Computed values

compound  symmetry  method  low-frequency dielectric constant  measured
AgCa2F8La  I4/mmm  r²SCAN+rVV10  7.9  -
HfO2  Pca21  PBE0  20.5  HfO2 (orthorhombic ferroelectric, Pca21): static permittivity 30 (approximate value, polycrystalline film)